Calculated properties

formula & space group & system & method & remark & ordinary Hall coefficient R_0 at 295 K in a weak field parallel to a (negative for electron-like carriers) [×10⁻¹⁰ m³/C] & ordinary part of the weak-field Hall coefficient at 295 K for H//c (R_H < 0 if electron-like) [×10⁻¹⁰ m³/C] & direction-averaged ordinary low-field Hall coefficient R_H at 295 K (negative for electrons) [×10⁻¹⁰ m³/C] \\
\hline
HfRuGe & P-62m & r2SCAN structure & r²SCAN + spin-orbit coupling + Boltzmann transport with a constant mean free path & the same calculation in r2SCAN missed its lab check; a component's sign depends on the scattering that is assumed; so anisotropic that a polycrystal's value can lie far from the mean & -2.47 & -21.2 & -8.72 \\